Calculated properties

Formula & Space group & Functional & Result \\
\hline
tetragonal Ga2 Ni2 Sr1 & I4/mmm & DFT-r2SCAN & colour parameter L* 76; a* coordinate in CIELAB color space 1; b* coordinate in CIELAB colour space 5; chroma in the CIE L*a*b* colour space 5 \\
tetragonal In4 Mg4 Sn1 & I4/mmm & DFT-r2SCAN & colour parameter L* 94; a* coordinate in CIELAB color space 0.00; b* coordinate in CIELAB colour space -1; chroma in the CIE L*a*b* colour space 1 \\
CeCo4B4 & P42/nmc & DFT-r2SCAN & Ce 5d partial density of states at the Fermi level per eV per Ce atom 0.17; Ce 4f partial density of states at the Fermi level per eV per Ce atom 0.42; Co 3d partial density of states at the Fermi level per eV per Co atom 0.27; B 2p partial density of states at the Fermi level per eV per B atom 0.13 \\
tetragonal Hf1 Pd1 Ti2 & P4mm & DFT-r2SCAN & mean net atomic charge of Hf from Bader analysis 0.43 e; mean net atomic charge of Ti from Bader analysis 0.54 e; mean net atomic charge of Pd from Bader analysis -1.51 e \\